diamond-cubic Ge (Fd-3m), Pt on Ge's site, at the measured lattice, charge +1, spin 1/2, about C3v symmetry, nucleus: Ge with 1 Pt at 2.41 Å and 3 Ge at 2.44 to 2.48 Å, 2.41 Å from the atom with the most spin, mean of 3 alike by PBEsol on HSE06 geometries (remark: sensitive to the k-mesh; rough, as it's sensitive to the k-mesh; the isotropic part lacks core polarization) => isotropic hyperfine coupling A_iso of the ⁷³Ge nucleus -4.26 MHz, b(⁷³Ge) (hyperfine tensor with A∥ = a + 2b) -1.08 MHz